DFT results

We ran v2-sregTM on Y3IrAu2In3 (P-62m) and found that its density of states within about 0.2 eV of the Fermi level is 0.697 states/eV per atom.
When the (100) surface of W3Al8 (C2/m) (8.9 Å film) is calculated with DFT (r2SCAN), the density of states within about 0.2 eV of the Fermi level is 0.544 states/eV per atom.
When the (110) surface of NbPd2 (I4/mmm) (11.8 Å film) is calculated with DFT (PBEsol), the density of states within about 0.2 eV of the Fermi level is 0.763 states/eV per atom.
We ran DFT (PBEsol) on the (11-20) surface of LaYS2 (R-3m) (7.9 Å film) and found that its density of states within about 0.2 eV of the Fermi level is 0.600 states/eV per atom.
We ran SCAN+rVV10 on the (100) surface of SrInP (Pnma) (14.8 Å film) and found that its density of states within about 0.2 eV of the Fermi level is 0.400 states/eV per atom.
When a (10-10) film of Mn2Ge (about 14 Å thick, with Ti for the outermost Mn) is calculated with DFT (r2SCAN) (remark: doubtful), the density of states within about 0.2 eV of the Fermi level is 0.522 states/eV per atom, the spin polarisation near the Fermi level is -9.26 % and the largest spin moment on one atom is 3.395 μB.
We ran DFT (r2SCAN) on Ni₂AuIn(10-10) (P6mm) (14.6 Å thick) and found that its density of states within about 0.2 eV of the Fermi level is 0.662 states/eV per atom.
We ran hybrid DFT (HSE06) on a slab cut parallel to the (110) plane of NiAu₂Zn (about 8 Å thick, with copper in place of the outermost gold) and found that its density of states within about 0.2 eV of the Fermi level is 0.361 states/eV per atom.
We ran HSEsol on the (100) surface of ZrNb2C2 (Immm) (9.7 Å film) and found that its density of states within about 0.2 eV of the Fermi level is 0.308 states/eV per atom.
When Ti₄AuZnC₂ (P-6m2) is calculated with r2SCAN+SOC, the density of states within about 0.2 eV of the Fermi level is 0.640 states/eV per atom.
We ran DFT-LDA on a slab cut parallel to the (0001) plane of Fe₂Co₃ (parent-cubic {111} orientation, with a thickness of about 10 Å) (remark: not the ground state) and found that its density of states within about 0.2 eV of the Fermi level is 1.651 states/eV per atom, its spin polarisation near the Fermi level is -13.17 % and its largest spin moment on one atom is 2.031 μB.
We ran hybrid DFT (HSE06) on 1T-PdSe₂(11-20) (7.5 Å thick) and found that its density of states within about 0.2 eV of the Fermi level is 0.332 states/eV per atom.
We ran optB88-vdW on TaMo₂Se₆ (Cm) and found that its density of states within about 0.2 eV of the Fermi level is 0.390 states/eV per atom.
We ran DFT (PBEsol) on a slab cut parallel to the (110) plane of MgMnAu₂ (about 9 Å thick, with cadmium in place of the outermost magnesium) and found that its density of states within about 0.2 eV of the Fermi level is 0.490 states/eV per atom and its largest spin moment on one atom is 4.074 μB.
We ran OFR2 on HoCu2In (Fm-3m) and found that its density of states within about 0.2 eV of the Fermi level is 2.070 states/eV per atom, its mean Fermi velocity is 1.475 10⁵ m/s, its spin polarisation near the Fermi level is -77.75 % and its largest spin moment on one atom is 3.527 μB.
We ran DFT (r2SCAN) on AlB2-type VB₂(10-11) (7.8 Å thick) and found that its density of states within about 0.2 eV of the Fermi level is 0.332 states/eV per atom.
When bct Sn (I4/mmm) is calculated with DFT (r2SCAN), the density of states within about 0.2 eV of the Fermi level is 0.502 states/eV per atom and the mean Fermi velocity is 15.96 10⁵ m/s.
When Ca₃Mg₄Sc(110) (P4/mmm) (13.4 Å thick) is calculated with DFT (r2SCAN), the density of states within about 0.2 eV of the Fermi level is 0.902 states/eV per atom.
When Ti₂Pd₃(100) (Cmcm) (14.1 Å thick) is calculated with DFT (r2SCAN), the density of states within about 0.2 eV of the Fermi level is 1.034 states/eV per atom.
When Hf₃NbAl₂C₂(11-20) (P3m1) (6.4 Å thick) is calculated with DFT (PBEsol), the density of states within about 0.2 eV of the Fermi level is 0.595 states/eV per atom.
We ran DFT (r2SCAN) on Ti₆CoSe₂(10-10) (P-62m) (11.9 Å thick) and found that its density of states within about 0.2 eV of the Fermi level is 0.747 states/eV per atom, its spin polarisation near the Fermi level is 13.26 % and its largest spin moment on one atom is 1.015 μB.
When the (100) surface of SrRhGa3 (I4mm) (6.5 Å film) is calculated with r2SCAN+SOC, the density of states within about 0.2 eV of the Fermi level is 0.630 states/eV per atom.
When La₂PdGa(110) (P4/mmm) (7.7 Å thick) is calculated with DFT-LDA (remark: doubtful), the density of states within about 0.2 eV of the Fermi level is 0.882 states/eV per atom.
When HfTe₂Cl₂ (C2/m) is calculated with DFT (PBEsol), the density of states within about 0.2 eV of the Fermi level is 0.200 states/eV per atom.